{"formula": "RuCoNiAl6", "sg": "P3m1, no. 156", "xc": "SevenNet-0 (machine-learned potential)", "formation energy per atom [eV per atom]": -0.43}
{"formula": "TiCSi2O8", "sg": "P3, no. 143", "xc": "PBEsol", "remark": "doubtful: it includes the strain energy of another functional's geometry", "formation energy per atom [eV per atom]": -2.37}
{"formula": "Ni4MnCu3", "sg": "I4/mmm, no. 139", "xc": "MACE-MPA-0 (machine-learned potential)", "formation energy per atom [eV per atom]": -0.02}
{"formula": "MoAg", "sg": "P-6m2, no. 187", "xc": "LDA", "formation energy per atom [eV per atom]": 0.47}
{"formula": "CaGe2", "sg": "P-3m1, no. 164", "xc": "PBE", "formation energy per atom [eV per atom]": -0.46}
{"formula": "Ta5ZrC3Si3", "sg": "Cm, no. 8", "xc": "SevenNet-0 (machine-learned potential)", "formation energy per atom [eV per atom]": -0.55}
{"formula": "Hf3W3C5", "sg": "Cm, no. 8", "xc": "MACE-MPA-0 (machine-learned potential)", "formation energy per atom [eV per atom]": -0.56}
{"formula": "PtFeNi6", "sg": "Fm-3m", "xc": "PET-OMat-S (machine-learned potential)", "formation energy per atom [eV per atom]": -0.07}
{"formula": "TiWAl6", "sg": "P4/mmm, no. 123", "xc": "PET-MAD-S 1.6 (machine-learned potential)", "formation energy per atom [eV per atom]": -0.33}
{"formula": "RuSe2", "sg": "Pnnm, no. 58", "expt.": "RuSe2 (Pa-3): formation enthalpy = -38.6 kcal/mol, or -0.558 eV/atom (298 K)", "xc": "revTPSS", "remark": "doubtful: it includes the strain energy of another functional's geometry", "formation energy per atom [eV per atom]": -0.38}
{"formula": "TaNbMn4", "sg": "Amm2, no. 38", "xc": "PBE", "formation energy per atom [eV per atom]": -0.18}
{"formula": "Ba2PbSnO6", "sg": "P4/mmm", "xc": "PBE", "formation energy per atom [eV per atom]": -1.91}
{"formula": "Sc6TiTe2", "sg": "P-62m, no. 189", "xc": "PBEsol", "formation energy per atom [eV per atom]": -0.56}
{"formula": "Cs2PbS3", "sg": "Cmcm", "xc": "r2SCAN", "remark": "doubtful: it includes the strain energy of another functional's geometry", "formation energy per atom [eV per atom]": -0.90}
{"formula": "Bi2TiAlO6", "sg": "P4/mmm", "xc": "PBEsol", "remark": "doubtful: it includes the strain energy of another functional's geometry", "formation energy per atom [eV per atom]": -2.11}
{"formula": "Mg2CdZnS4", "sg": "P4mm, no. 99", "xc": "r2SCAN", "remark": "doubtful: it includes the strain energy of another functional's geometry", "formation energy per atom [eV per atom]": -1.18}
{"formula": "Ru2Ge3", "sg": "P-4c2, no. 116", "xc": "PET-MAD-S 1.6 (machine-learned potential)", "formation energy per atom [eV per atom]": -0.32}
{"formula": "CdMg2O3", "sg": "P3m1, no. 156", "xc": "MACE-MPA-0 (machine-learned potential)", "formation energy per atom [eV per atom]": -2.17}
{"formula": "Ti3MnNi2Ge3", "sg": "Amm2, no. 38", "xc": "PBE", "formation energy per atom [eV per atom]": -0.59}
{"formula": "vacancy-ordered double perovskite Cs2SnCl6", "xc": "MACE-MPA-0 (machine-learned potential)", "formation energy per atom [eV per atom]": -1.66}
{"formula": "CoNiB2", "sg": "P4/mmm, no. 123", "xc": "PET-OMat-S (machine-learned potential)", "formation energy per atom [eV per atom]": 0.01}
{"formula": "GaScN2", "sg": "P-6m2, no. 187", "xc": "PET-OMat-S (machine-learned potential)", "formation energy per atom [eV per atom]": -0.99}
{"formula": "SbGaN2", "sg": "P3m1, no. 156", "xc": "PBE+D2", "remark": "doubtful: it includes the strain energy of another functional's geometry", "formation energy per atom [eV per atom]": 0.18}
{"formula": "Rb2K4Cr2O7", "sg": "P21/c", "xc": "PBE+U", "formation energy per atom [eV per atom]": -1.92}
{"formula": "PbGeBr6", "sg": "P312, no. 149", "xc": "LDA", "formation energy per atom [eV per atom]": -0.88}
{"formula": "rock-salt YTe", "sg": "Fm-3m, no. 225", "xc": "PET-OMAD-S (machine-learned potential)", "formation energy per atom [eV per atom]": -1.40}
{"formula": "Ni2TlAl", "sg": "P4/mmm, no. 123", "xc": "PBE", "formation energy per atom [eV per atom]": -0.01}
{"formula": "Ca2ZrTiO6", "sg": "P4/mmm, no. 123", "xc": "PBE", "formation energy per atom [eV per atom]": -3.10}
{"formula": "AgZnF3", "sg": "Pnma, no. 62", "xc": "PBEsol", "formation energy per atom [eV per atom]": -1.73}
{"formula": "Al2PAs", "sg": "Pmn21, no. 31", "xc": "SCAN", "formation energy per atom [eV per atom]": -0.66}
{"formula": "Cs2Sn2Br3I3", "sg": "Pmmm, no. 47", "xc": "PBE", "formation energy per atom [eV per atom]": -1.18}
{"formula": "ScGe2SbSe5", "sg": "P3m1, no. 156", "xc": "revPBE", "remark": "doubtful: it includes the strain energy of another functional's geometry", "formation energy per atom [eV per atom]": -0.57}